Computed values

formula  symmetry  system  functional  remark  ²⁷Al isotropic hyperfine coupling constant [MHz]  ²⁷Al anisotropic hyperfine constant b (A∥ = a + 2b) [MHz]
alpha-Al2O3  R-3c  F on O's site next to Zr on Al's site, charge -1, spin 1/2, about C1 symmetry, nucleus: Al with 5 O at 1.89 to 2.05 Å, 3.06 Å from the atom with the most spin  r2SCAN on HSE06 geometries  the isotropic part lacks core polarization  -52.1  2.87